First-principles data

compound & space group & system & method & result \\
\hline
(110)-oriented tetragonal WMoN surface & No. 109 & 4.5 Å thick & DFT (PBE) & surface energy 2.76 J/m^2 \\
2H-SnS2 & P-3m1 & - & PBE+D3 & volume 23.3 Å3/atom \\
(11-20)-oriented rhombohedral GaAlP$_2$ surface & No. 160 & 7.7 Å thick & PET-MAD-S 1.6 (machine-learned potential) & surface energy 0.95 J/m^2 \\
hexagonal Zr$_3$O & No. 182 & - & r2SCAN meta-GGA & electronic DOS in a window of about ±0.4 eV centered on the Fermi energy 0.630 states/eV per atom \\